DFT results

According to MACE-MPA-0 (machine-learned potential), La2NiPdZn in Cm has a volume of 22 Å³ per atom.
According to r²SCAN+D3(BJ), a 2D slab of monoclinic NbMo3S4Se4 in Cm, monoclinic (number of layers: 1) has a density of states within about 0.2 eV of the Fermi level of 0.292 states/eV per atom.
According to hybrid DFT (HSE06), the (001) monoclinic NaRuPb2O6 surface in P21/c, monoclinic (8.1 Å slab) has a computed band gap of 0.0 eV.
At the hybrid DFT (HSE06) level, the (110) monoclinic Zr8N2O3 surface in C2/m, monoclinic (5.5 Å slab) (remark: doubtful: it includes the strain energy of another functional's geometry) shows a surface energy of 2.0 J/m².
At the DFT (PBEsol) level, tetragonal CaZn3Al in I4mm, tetragonal shows an elastic constant C33 of 104.5 GPa, an elastic constant C44 of 41.59 GPa, a Poisson's ratio (Hill average) of 0.294, a longitudinal speed of sound in a polycrystal of 4.949 km/s, a transverse speed of sound in a polycrystal of 2.672 km/s and an elastic Debye temperature of 335.9 K.
At the r²SCAN+D3(BJ) level, Ru3PtGa4 in R-3m shows a density of states within about 0.2 eV of the Fermi level of 0.273 states/eV per atom.
According to DD-RSH-CAM, Ge substituting for As in AuAsS4 in P-1 (16.7% Ge) (remark: doubtful) has a net spin moment of the cell of 1 μB and a largest spin moment on one atom of 0.334 μB.
According to r²SCAN+rVV10, Ta3Co6AsP5 in P31m (middle pair) has a density of states within about 0.4 eV of the Fermi level of 0.559 states/eV per atom.
At the DFT (PBEsol) level, tin at the chromium position (SnCr) in hexagonal Ta2MoCrN4 in P-6m2, hexagonal (substitution level 1/4) shows a density of states within about 0.4 eV of the Fermi level of 0.401 states/eV per atom.
At the PBEsol+DMFT level, titanium at the niobium position (TiNb) in 2H-niobium(IV) selenide in P63/mmc, hexagonal (substitution level 1/8) shows a largest lasting moment of a d shell in the paramagnet of 0.299 μB and a largest instantaneous moment of a d shell of 1.714 μB.
According to vdW-DF, a neutral selenium interstitial (Se_i) in triclinic HfZr3S4Se4 in P1, triclinic (vs. pure elements, 24 atoms/cell) (remark: doubtful: it includes the strain energy of another functional's geometry) has a formation energy of 2.8 eV.
At the PET-OMat-S (machine-learned potential) level, the (11-20) surface of ZrAuGa in P63mc (6.5 Å film) shows a surface energy of 1.5 J/m².
At the DFT (r2SCAN) level, rhombohedral MoCo3Ge4 in R3, rhombohedral shows a density of 8.776 g/cm³, a mean distance to the nearest neighbour of 2.399 Å, a lattice constant a of 6.692 Å, a lattice constant c of 8.245 Å and a mean distance from Ge to its 13 nearest neighbours of 2.728 Å.
According to GAM, rhombohedral NiCu3 in R-3m, rhombohedral has a volume of 12 Å³ per atom.
According to PET-OMat-S (machine-learned potential), the (100) rutile vanadium(IV) oxide surface (6.8 Å slab) has a surface energy of 1.0 J/m².
At the DFT (r2SCAN) level, zinc at the aluminum position (ZnAl) (site 6 of 6) in trigonal CoCu3Al6 in P3m1, trigonal (substitution level 1/18) shows a density of states within about 0.4 eV of the Fermi level of 0.195 states/eV per atom.
At the HISS level, the (100) tetragonal Pb3SnSe4 surface in I4/mmm, tetragonal (12.1 Å slab) shows a computed smallest direct gap of 1.378 eV.
According to PET-OMat-S (machine-learned potential), Ni substituting for Co (8-fold site) in MnCo3Ga4 in P4/mmm (1 in 12) has a substitution energy of -0.1 eV.
According to hybrid DFT (HSE06), monoclinic RbNaCuSb in P21/m, monoclinic has a formation energy of -0.4 eV per atom.
According to AM05, chromium at the germanium position (CrGe) in α-germanium(II) telluride (12.5% Cr doping) has a net spin moment of the cell of 4 μB and a largest spin moment on one atom of 3.815 μB.
At the hybrid DFT (HSE06) level, the (010) orthorhombic MnBiS2Cl surface in Pnma, orthorhombic (7.7 Å slab) (remark: not the ground state) shows a computed band gap of 2.6 eV.
According to DFT (PBEsol), CrPd9Au2 in P4/mmm (remark: not the ground state) has a density of states within about 0.4 eV of the Fermi level of 1.229 states/eV per atom, a spin polarisation near the Fermi level of 20.44 % and a largest spin moment on one atom of 2.642 μB.
At the DFT (r2SCAN) level, the (100) tetragonal LaRu2GeSi surface in I4mm, tetragonal (8.5 Å slab) shows a surface energy of 2.0 J/m².
At the DFT (PBEsol) level, monoclinic CsZnBr3 in C2/m, monoclinic shows a computed band gap of 3.6 eV.